DFT results

Formula & Case & Method & Remark & Greatest height of the film's O beyond its outermost cations [Å] \\
\hline
a shorted capacitor of polar (Pca21) Hf0.5Zr0.5O2 (001) between W(110) electrodes & 8 cation planes thick, ordered alloy, bcc W strained to fit the film, abrupt single-domain model, polarization counted from cubic fluorite, with 1/2 F added for each outermost cation at its top interface, polarized away from the top interface, at the interface that the polarization points away from & r2SCAN+rVV10 & not checked against measurements & 1.80 \\